DFT results

zinc-blende GaAs, defect pair of As on the Ga site and As on the Ga site, charge +2, atom: As with 4 As at 2.47 to 2.51 Å, part of the defect / r2SCAN ΔSCF (remark: such values missed their lab check; one k-point can split like atoms by about 0.3 eV; less sure, as charge may have moved towards the hole) / As 3d binding energy shift with respect to the pristine bulk 1.62 eV / core-hole screening component of the arsenic 3d XPS chemical shift vs. the defect-free crystal -0.27 eV
cubic BAs (F4̄3m, cubic), defect pair of As on the B site and a Be-on-B substitution, charge +1, atom: As with 4 As at 2.34 to 2.36 Å, part of the defect / PBEsol ΔSCF on r2SCAN geometries (remark: such values missed their lab check; one k-point can split like atoms by about 0.3 eV) / As 3d binding energy shift with respect to the pristine bulk 1.19 eV